Computed values

DFT (r2SCAN) predicts that intermetallic Tb2Rh3Sn5 (Cmc21, No. 36) has an elastic constant C11 of 182 GPa, an elastic constant C12 of 82.2 GPa, an elastic constant C13 of 94.4 GPa, an elastic constant C22 of 174 GPa, an elastic constant C23 of 66.6 GPa and an elastic constant C33 of 158 GPa.
r²SCAN with spin–orbit coupling gives the rubidium titanium niobium oxide RbTi3NbO9 (Pmn21, No. 31) a r2SCAN+SOC band gap of 3.00 eV.
DFT (r2SCAN) gives ordered Hf0.5Ti0.5Nb7 (Cmmm, No. 65) an average volume per atom of 18.2 Å³/atom.
DFT (r2SCAN) predicts that the vanadium cobalt arsenide V6CoAs (Pm-3, No. 200) has a real relative permittivity (n² − k²) at 633 nm of -6.8 and an imaginary part of the dielectric function at 633 nm of 32.